## Sr5Cu2O8 (I4/mmm), neutral Sr vacancy (site 2 of 2), 45-atom cell, from the pure elements
r2SCAN results
ΔE_f: 7.89 eV